Q: What does HSE06 give for Mg5ZnSc3As6 in R3 (remark: doubtful: it includes the strain energy of another functional's geometry)?
A: The mixing energy relative to Mg2ScAs2 and Zn2ScAs2 in the P-3m1 structure is -1.262 meV/atom.